Calculated properties

* hydroxyl-terminated wurtzite ZnO(0001) with bridging OH at a surface density of 5.6 nm⁻², Si atom (in ClH2Si; bonded to 2 H and Cl, and to O of the surface) of the adsorbed product of the step O-H* + SiH2Cl2 → O-SiH2Cl* + HCl, adsorbate coverage of 0.92 per nm²: r²SCAN ΔSCF on r²SCAN+rVV10 geometries (remark: its lab check passed, but had no case like this; the slab has an unscreened polarization field; the slab's own field lowers the top's lines by roughly 0.2 eV against the substrate's; the product may have lower forms) Si 2p3/2 binding energy (referenced to the vacuum level of the adsorbate-free surface, calibrated to one measured line) 105.43 eV
* NiSi [Pnma], dissolved Pd, rich limits set by the pure elements or spontaneous vacancies, ignoring other compounds: r²SCAN (remark: not checked against measurements) equilibrium activation energy for diffusion by the interstitial mechanism, relative to its most stable site (Ni-rich limit) 3.14 eV, equilibrium activation energy for diffusion by the interstitial mechanism, relative to its most stable site (Si-rich limit) 4.09 eV
* initially bare Ir(100), after adsorbing 0.9 H per nm², 1.18 nm² cell: rev-vdW-DF2//r²SCAN+rVV10 (remark: r2SCAN+rVV10 missed its lab check on level shifts) WF 5.80 eV, work function change relative to the unmodified surface -0.01 eV
* In-Ga-Zn oxide (amorphous, 5:1:3 metal atomic ratio), O atom (bonded to 2 In and 1 Ga; 3.35 Å from the defect) at interstitial H (charge -1; as a hydroxyl; nearest metals Zn at 2.4 Å, Ga at 2.5 Å, In at 2.6 Å, In at 2.7 Å and In at 2.8 Å): r²SCAN (remark: not checked against measurements; a learned potential made the glass; metals trap two of the electrons, and in HSE06 such forms are almost never as stable as charge +1; without the cell's charged background, about 0.2 eV higher per unit of positive charge; with the core hole its sign may differ) initial-state O 1s core-level shift (CLS) from the mean O binding energy in the defect-free film 0.01 eV, O 1s binding energy shift without final-state effects, relative to the same atom in the absence of the defect 0.03 eV
* TaN [P-6m2], WC structure, strained along the (11-20) normal, in-plane lattice vectors fixed: PBEsol (remark: not checked against measurements) ideal strength under uniaxial strain (first maximum of the true stress) 71.8 GPa, engineering strain corresponding to the ideal tensile strength 27 %
* amorphous HfO2 slab bearing 6.7 OH per square nanometer of surface, band of the bend of OH bonded to two Hf (the 5th highest in wavenumber of 5 such; one mode per cell), cell area 1.2 nm²: PBEsol (remark: not checked against measurements; one small patch, and a learned potential made the glass) integrated IR absorption intensity per cell, polarised along the surface normal 62 km/mol
* amorphous Ga-Zn oxide (Ga:Zn = 1:1), O atom (bonded to 2 Ga and 1 Zn; to 1 Ga and 2 Zn without the defect; 1.90 Å from the defect) at an O vacancy holding two H (charge 0; as two H on metals; the missing O was bonded to 2 Ga and 1 Zn; nearest metals Ga at 1.8 Å, Zn at 1.9 Å, Ga at 2.2 Å, Zn at 3.2 Å and Ga at 3.2 Å): LAK on r²SCAN geometries (remark: such values missed their lab check; a learned potential made the glass) ¹⁷O QCC (C_Q) 3.09 MHz
* monoclinic (P21/c) HfO2 with Al on 6.25% of the cation sites, Ti on 3.12% of the cation sites and compensating vacancies on 1.56% of the O sites, stress-free, one quasi-random Hf29Al2TiO63 cell: HSE06 (remark: not checked against measurements) tr(ε_∞)/3 4.21
* H at an interstitial site in amorphous InGaZnO4 formed by cooling at 270 K/ps, structure 4, 168 atoms per cell: r²SCAN (remark: a learned potential made the glass; not checked against measurements; the RPA puts such levels lower in energy) (+1/-1) transition level below the conduction band minimum (most stable site for each charge state, hydride only for charge -1) -0.91 eV, (+1/-1) charge transition level below the conduction band minimum, between the most stable site of each charge state -0.56 eV
* monoclinic (P21/c) Hf0.5Zr0.5O2 with N on 6.25% of the anion sites and compensating vacancies on 3.12% of the O sites, stress-free, one quasi-random Hf16Zr16O58N4 cell: LDA average clamped static dielectric constant 18.2, minimum principal value of the static relative permittivity tensor at fixed strain 15.7, intermediate principal value of the clamped static dielectric tensor 19.1, largest principal static relative permittivity ε^S 19.6
* amorphous In-Ga-Zn oxide (In:Ga:Zn = 1:2:1), Ga atom (with a share of the trapped electrons; neighbours O at 1.84, 1.84 and 1.89 Å; nearest metal In at 2.59 Å; 1.61 Å from the defect) at an O vacancy (charge 0; the missing O was bonded to 1 In, 1 Ga and 1 Zn; nearest metals Ga at 1.6 Å, Zn at 1.8 Å, In at 2.0 Å, Zn at 3.4 Å and Ga at 3.5 Å): r²SCAN (remark: a learned potential made the glass) increase in s-electron count within the atomic sphere relative to the same atom without the defect 0.06
* the aqueous reaction H2O + Zn(OH)(OZn(OH)(H2O)2)(H2O)2 → Zn(OH)2(H2O)2 + Zn(OH)2(H2O)2, undissociated molecules at 1 mol/L in pure water, no explicit solvent: DLPNO-CCSD(T)/CBS//B3LYP-D4 plus ωB97M-V/SMD solvation (remark: checked against only a few measurements) ΔG of reaction (25 °C) 42.8 kJ mol⁻¹
* WCl5 on free-standing graphene, adsorbed as the whole molecule, 0.77 per square nanometre: r²SCAN+rVV10 slab deformation energy 0.00 eV, deformation energy of the adsorbate 0.10 eV, ΔE_int of the deformed adsorbate and slab -0.62 eV, E_ads,nl (nonlocal dispersion part of the adsorption energy) -0.37 eV, change in zero-point vibrational energy on adsorption 0.01 eV, largest harmonic wavenumber of the adsorbed species 437 1/cm
* acid dissociation [Pd(NH3)3(H2O)]²⁺ ⇌ [Pd(NH3)3(OH)]⁺ + H⁺ in water: ωB97M-V/SMD//B3LYP-D4 with no outer waters and a literature proton hydration energy (remark: this method missed its lab check; the method's mean absolute error on like measurements is 4.1 log units) dissociation constant (pKa, 25 °C) 4.7, standard-state reaction Gibbs free energy (25 °C) 26.6 kJ mol⁻¹
* gas-phase abstraction from MoO2Cl2 by SiCl3 to form MoO2Cl and SiCl4: ωB97X-D3(BJ) Hirshfeld partial charge on the Mo atom of the first product 0.86 e, length of the new silicon–chlorine bond in the second reaction product 2.02 angstrom, Si-Cl Mayer BO (bond formed, product 2) 1.25, Hirshfeld charge on Si in the second product 0.34 e
* Cu self-diffusion along the Σ9 (221)[1-10] symmetric tilt grain boundary in fcc Cu: PBEsol (remark: the same calculation in r2SCAN missed its lab check) V_Cu migration barrier along [1-10] 0.26 eV, V_Cu migration barrier along [11-4] 0.26 eV, self-interstitial migration barrier along [1-10] (Cu) 0.21 eV, self-interstitial migration barrier along [11-4] (Cu) 0.38 eV
* a regular Si-Si bond with added F near the interface of SiO2 on Si(001), 0.2 Å into the amorphous SiO2 from interface 2: r²SCAN (remark: one site in one model; the passivant doesn't stay bonded at the defect; not checked against measurements) passivation energy relative to F2 molecules (negative if exothermic) with the Fermi level at Si midgap -2.90 eV, passivation reaction energy ΔE_r (products minus reactants, HF source, 1/2 H2 by-product, E_F at mid-gap of Si) -0.09 eV
* 3-layer stack of α-In2Se3 (fourfold side down) in AbBcA BcCaB CaAbC stacking, stacking listed bottom to top, anions in uppercase: optB86b-vdW (remark: not checked against measurements; rough, as the gap is nearly or fully closed) absolute VBM position (referenced to the vacuum above) -6.443 eV, conduction-band minimum (CBM) measured from the upper-surface vacuum level -6.520 eV
* clean Pt(111), one impact of a neutral 6.8 eV Xe atom, incidence angle 45° from the surface normal, impact parameters 1.84 and 1.91 Å to two top-layer Pt atoms, slab at 0 K, depth measured from the topmost host atom, positive inward: r²SCAN molecular dynamics (remark: one trajectory, not a mean) slab kinetic energy at 113 fs 0.31 eV, slab kinetic energy at 134.2 fs 0.98 eV, slab kinetic energy at 189.1 fs 1.11 eV, slab kinetic energy at 242.4 fs 0.85 eV, slab kinetic energy at 295.2 fs 0.89 eV, slab kinetic energy at 348.2 fs 1.42 eV
* P42/nmc tetragonal ZrO2, Sr on 3.12% of cation sites, compensating O vacancies on 1.56% of O sites, on a (111) polar-phase template at +1% epitaxial strain, in its own energetically favored orientation, one Zr31SrO63 quasirandom configuration: PBEsol (remark: the same calculation in r2SCAN+rVV10 missed its lab check; the tetragonal cell has distorted in this method) ΔE relative to the polar Pca2_1 film 15.7 meV per formula unit
* reaction MoCl5(AsH3)(g) + e⁻ → MoCl5(g) + AsH3⁺(g) + 2e⁻: PBE0-D3(BJ)//ωB97X-D3(BJ) (remark: not checked against measurements) thermodynamic threshold energy at 0 K 10.18 eV
* gas-phase dissociative ionization e⁻ + Ge(OEt) → Ge + OEt⁺ (rearranged) + 2 e⁻: r²SCAN-D4//ωB97X-D3(BJ) (remark: not checked against measurements; an atom's spin-orbit lowering may be too small) thermodynamic threshold energy at 0 K 10.03 eV
* InSb [F-43m], glide on (111) with slip vector 1/2[1-10], shuffle-type slip plane: LDA on r²SCAN geometries (remark: not checked against measurements) unstable stacking fault energy γ_usf with relaxation only normal to the slip plane 647 mJ/m²
* C7H6O3 (solvent: water), singlet, protonated at carboxyl O and phenolic O; ligand, in any protonation state: salicylate: ωB97M-V/SMD//B3LYP-D4 with 12 explicit outer waters average total IAO charge on the outer-sphere water molecules -0.01 e
* HfSiO4 [I4_1/amd], Ge at the Si position (GeSi): r²SCAN with HSE06 band edges (remark: such peaks were too low in GaN) luminescence band maximum for radiative capture of a hole by the defect with charge -2 4.08 eV
* Si(100)-(2×1):H with one H on each dimer atom, etch step (*Ge)(*Si)(*SiH)SiF + HF(g) → (*Si)(*SiH)SiF2 + *GeH (HF breaking the Si-Ge back bond; Ge in place of one of the site's Si neighbours), 1.18 nm² surface cell: transition-state theory on r²SCAN+rVV10 (remark: this method missed its lab check on barriers) log10 of the gas-surface reaction rate per open site in s⁻¹ at 1 Torr and 25 °C, gas phase as the initial state -14.6, log10 of the gas-surface reaction rate per open site in s⁻¹ at 1 Torr and 250 °C, gas phase as the initial state -7.1, log10 of the gas-surface reaction rate per open site in s⁻¹ at 1 Torr and 600 °C, gas phase as the initial state -2.9, lg(k/s⁻¹) at 25 °C, reactant already adsorbed -10.8, lg(k/s⁻¹) at 250 °C, reactant already adsorbed -0.9, lg(k/s⁻¹) at 600 °C, reactant already adsorbed 4.3
* a single Al adatom on Co(0001), unreacted with the surface: RPBE (remark: the same calculation in r2SCAN+rVV10 missed its lab check) E_b = E_slab + E_atom − E_slab+atom 3.13 eV
* InP(110) surface without adsorbates, reaction Mg(C5H5)2(g) → MgC5H5* + C5H5* (dissociative adsorption; MgC5H5 goes to the In atom and C5H5 to the P atom) at two top atoms that surface each other across a trough (bare In and bare P), 1.47 nm² surface cell: rev-vdW-DF2//r²SCAN+rVV10 (remark: not checked against measurements) E_ads of the unreacted molecule (negative = bound) -0.95 eV, reaction energy relative to the separated reactants 0.15 eV
* the aqueous cleavage of the Si-Si bond of SiH2(OH)-Si(SiH3)3 (a cluster model of silicon) by HF, 3 further explicit waters, etchant at 1 mol/L, associative path: ωB97M-V/C-PCM//B3LYP-D4 (remark: this method missed its lab check; the change with temperature is unreliable) base-10 logarithm of the per-bond Eyring rate in s⁻¹ at 80 °C and an etchant concentration of 1 mol L⁻¹ 1.6
* Ru(0001), with a quarter layer of O in hcp hollows (2×2), surface Ru atom (bonded to H and 9 Ru; 1.2 Å below the adsorbate-free surface's top heavy atom) beside intact adsorbed AlH3(NMe3), coverage 0.99 per nm²: r²SCAN ΔSCF on r²SCAN+rVV10 geometries (remark: its lab check passed, but had no case like this; at best metastable, as a reacted form is lower) Ru 3d5/2 binding energy (referenced to the Fermi level, calibrated to one measured line) 279.65 eV, XPS chemical shift of Ru 3d5/2 from the substrate component -0.34 eV, Ru 3d5/2 initial-state shift vs. the substrate line -0.37 eV, ΔBE_final(Ru 3d5/2) vs. substrate peak 0.03 eV
* formation of SiBrCl2* and an adsorbed bromine atom from SiBr2Cl2* on silicon-terminated C49-type TiSi2(021) (Miller indices for a < c < b): RPBE//rev-vdW-DF2 (remark: not checked against measurements) reaction energy for separately adsorbed reactants and products -0.78 eV
* clean Mo(110), reaction Ru(tmm)(CO)3 → C7H5O3Ru* + H* (by C-H scission; Ru(tmm)(CO)3 = tricarbonyl(trimethylenemethane)ruthenium) at a full inhibitor layer of butanal (bound by butanal → C4H7O* + ½ H2; 5.9 per nm²), less one molecule per cell,, lateral cell area 1.54 nm², under 10 Pa of gas: transition-state theory on optB88-vdW//r²SCAN+rVV10 (remark: not checked against measurements; an unconfirmed saddle; the inhibitors move aside, over an unknown barrier; with estimated vibrations) log10 of the site-normalized net reaction rate in s⁻¹ at 150 °C, with competing channels neglected -19.8, log10 of the site-normalized net reaction rate in s⁻¹ at 250 °C, with competing channels neglected -16.6, log10 of the site-normalized net reaction rate in s⁻¹ at 350 °C, with competing channels neglected -14.4